Simulation summary

When a surface O atom (bonded to H and Si, and to Hf of the adsorbate; donating an H bond to O; level with the adsorbate-free surface's top heavy atom) beside intact adsorbed HfI4 on α-cristobalite SiO2(101) surface with 4.9 single silanol groups per nm² (adsorbed at an areal density of 0.61/nm²) is calculated with r²SCAN ΔSCF on r²SCAN+rVV10 geometries (remark: its lab check passed, but had no case like this), the O 1s core ionization energy (relative to the vacuum level of the surface with no adsorbate, calibrated using one experimental peak) is 539.12 eV, the O 1s relative binding energy (substrate line set to zero) is 1.15 eV, the initial-state O 1s chemical shift referenced to the substrate signal is 1.40 eV and the core-hole screening contribution to the O 1s BE shift relative to the substrate signal is -0.25 eV.
When a surface O atom (bonded to 2 Hf, and to Hf of the adsorbate; 0.7 Å below the adsorbate-free surface's top heavy atom) beside the adsorbed product of the step O-H* + O-HfBr3* → (O)2HfBr2* + HBr (earlier: HfBr4 binds at O-H and loses Br as HBr) on hydroxylated monoclinic HfO2 (-111) facet with 2.3 terminal OH and 2.3 μ-OH groups per nm² (adsorbed at an areal density of 0.76/nm²) is calculated with r²SCAN ΔSCF on r²SCAN+rVV10 geometries (remark: its lab check passed, but had no case like this; the product may have lower forms), the O 1s core ionization energy (relative to the vacuum level of the surface with no adsorbate, calibrated using one experimental peak) is 535.26 eV, the O 1s relative binding energy (substrate line set to zero) is 0.05 eV, the initial-state O 1s chemical shift referenced to the substrate signal is -0.06 eV and the core-hole screening contribution to the O 1s BE shift relative to the substrate signal is 0.11 eV.
We ran HSE06 ΔSCF on r²SCAN+rVV10 geometries on a surface O atom (bonded to H and Al, and to Si of the adsorbate; 0.1 Å below the adsorbate-free surface's top heavy atom) beside intact adsorbed SiHCl3 on amorphous Al2O3 with 7.2 OH per nm² (coverage 0.90 per nm²) (remark: its lab check passed, but had no case like this; one small patch, and a learned potential made the glass; the surface is metastable, as it has a lower form; at best metastable, as a reacted form is lower; a bond of the surface opens) and found that its O 1s core ionization energy (relative to the vacuum level of the surface with no adsorbate, calibrated using one experimental peak) is 538.26 eV and its O 1s relative binding energy (substrate line set to zero) is 2.27 eV.